Calculated properties

cobalt disilicide in No. 225, Sb on Si's site near Si on Co's site
functional: DFT (PBEsol)
remark: not checked against measurements; probably only metastable against splitting into two defects
E_f − E_f(Sb_Co): -0.20 eV